First-principles data

LaCr(PO4)2 [P-3] by r²SCAN+U shifted to the HSE06 gap → photon energy at which the direct absorption coefficient reaches 1 μm⁻¹ 5.51 eV, calculated optical absorption onset relative to Eg 0.12 eV, photon energy at which the direct absorption coefficient reaches 10 μm⁻¹ 6.49 eV, α_direct at λ = 589 nm 0.00 per μm, ideal solar cell efficiency for a 0.5 μm thick absorber with direct absorption only 0.0 %
Bi1 O7 Pr3 [Cmcm] by r²SCAN shifted to the HSE06 gap (remark: 4f levels left out) → photon energy at which the direct absorption coefficient reaches 1 μm⁻¹ 3.07 eV, calculated optical absorption onset relative to Eg 0.47 eV, photon energy at which the direct absorption coefficient reaches 10 μm⁻¹ 3.64 eV, α_direct at λ = 589 nm 0.00 per μm, ideal solar cell efficiency for a 0.5 μm thick absorber with direct absorption only 4.1 %